Calculated properties

Within spin-polarized r²SCAN+rVV10 on geometries relaxed without spin, t-Hf0.5Zr0.5O2(100) (space group P42/nmc) between Ta-terminated TaN(111) electrodes in short circuit (8 cation planes thick, ordered alloy, clamped to the polar phase's lattice, pseudocubic indices, fourfold axis in the plane along the polar phase's long axis, rock-salt TaN strained to fit the film, abrupt single-domain model) (remark: not checked against measurements; some inner layers became distorted; an electrode reconstructed; an electrode reconstructed in the reference capacitor) is found to have a relative energy E_rel (reference: same electrode/film/electrode stack with a polar film) of 15 meV per formula unit.
Within r²SCAN, an O vacancy with added H near the interface of amorphous Al2O3 on β-Ga2O3(-201) (5.0 Å into the amorphous Al2O3 from interface 1) (remark: one site in one model; a lower structure may be missing; not checked against measurements) is found to have a binding energy (positive if bound) relative to a free H atom (Fermi level at the CBM of β-Ga2O3) of 2.73 eV.
Within HSE, Sr on Hf's site next to a vacancy of O in monoclinic HfO2 in P21/c (on the O site with 3 Hf neighbours at a mean 2.08 Å, net spin 1 μB at charge +1 and 0 μB at charge 0) (remark: one charge is never the lowest (negative U)) is found to have a configuration-coordinate difference ΔQ between the q = +1 and q = 0 equilibrium geometries of 3.04 amu^½ Å and a largest atomic displacement between the +1 and 0 charge states of 0.31 Å.
the reaction Ni(EtCp)2* + H* → Ni(EtCp)* + EtCpH* on Al-terminated Ni2Al3(10-11) (EtCpH: 1-ethylcyclopentadiene) was studied in r²SCAN+rVV10//rev-vdW-DF2 (remark: the same calculation in rev-vdW-DF2 missed its lab check; the path may rise further; only an estimate, as no saddle converged), where its activation energy relative to the separately adsorbed reactants equals 1.11 eV.